Simulation summary

Crystal & Space group & Theory & Shear elastic modulus [GPa] & Elastic modulus (E) [GPa] & Poisson ratio (ν) & Theoretical density [g/cm^3] & Bulk modulus [GPa] & Universal anisotropy factor A$_{U}$ \\
\hline
orthorhombic Sc$_{2}$ZrAl$_{2}$ & Cmcm & DFT (r2SCAN) & 51.8 & 129 & 0.25 & 3.86 & 85.1 & 1.7 \\